First-principles data

compound; symmetry; system; theory; result
tetragonal Sc4AuCu3; P4/mmm, tetragonal; constrained to the Sc4AuZn3 lattice; HSEsol; DOS within ~0.2 eV of EF 0.572 states/eV per atom
NbPt; Pmma; -; r²SCAN; "cell length a 4.625 angstrom; b lattice parameter 2.788 angstrom; c-axis lattice parameter 5.033 angstrom; mass per unit volume 14.74 g/cm3; mean nearest-neighbour distance 2.788 angstrom"